DFT results

With r²SCAN, we obtain for CsGeH3 [Cm] an E_form of -0.2 eV per atom.

Calculations on La3BN [P3m1] with r²SCAN+rVV10 yield an E_form of -0.5 eV per atom.